Compound  Symmetry  System  Method  Remark  Result
Pt2FeNb  P4/mmm  lattice parameters set to NbZnPt2 values  MS-B86bl  -  N(E) within ~0.2 eV of EF 0.697 states/eV per atom; mean Fermi velocity ⟨vF⟩ 2.743 10⁵ m/s; spin polarization P close to the Fermi level -0.96 %; highest spin moment of any atom 2.238 μB
TlAlPAs  R3m  -  r2SCAN+D3(BJ)-ATM  -  E_f -0.22 eV/atom
Mg5S2Se3  Imm2  -  r2SCAN meta-GGA  -  directional harmonic mean hole mass ⟨1/mh*⟩⁻¹ 0.938 m_0
ilmenite-type cobalt titanate  -  -  PBEsol+SOC  -  net magnetization 0.60 Bohr magnetons per atom
GaZnPdIr  F-43m  -  r2SCAN meta-GGA  -  N(E) within ~0.2 eV of EF 0.369 states/eV per atom; mean Fermi velocity ⟨vF⟩ 6.482 10⁵ m/s; orientationally averaged unscreened plasma frequency 6.292 eV; direction-averaged ρλ 10.67 10⁻¹⁶ Ω m²
TaScSr2O6  P4/mmm  lattice parameters set to Ba2ScTaO6 values  HSE06 hybrid DFT  -  calculated minimum direct band gap 4.619 eV
Cd3Ni2  P-3m1  -  GGA-PBEsol  -  average volume per atom 16.9 Å³/atom
ordered Ta0.5Nb0.5Co2Al3  I4/mmm  (100) plane strained biaxially by -0.5%  r2SCAN meta-GGA  without LO-TO splitting  highest Γ-point phonon frequency 413 cm-1
Ga3P2As  Imm2  lattice parameters set to Al3P2As values  r2SCAN meta-GGA  -  avg. NN distance rNN 2.380 angstrom; mean distance between the gallium site and the 4 closest atoms 2.399 angstrom
Cu3Nb  I4/mmm  -  DFT-LDA  -  transverse elastic wave velocity in the polycrystal 2.471 km/s; Debye temperature from elastic wave velocities 357.0 K
Zr2VWCo2Si4  C222  -  r2SCAN meta-GGA  -  mean interatomic distance between vanadium and its 8 nearest neighbouring atoms 2.516 angstrom
Ag8CuNi  Cmmm  +1.5% biaxial strain in the (001) plane  PET-OMAD-S (machine-learned potential)  -  E(ε) − E(0) 2.178 meV per atom; half-trace of the in-plane stress tensor (compression negative) 1.461 GPa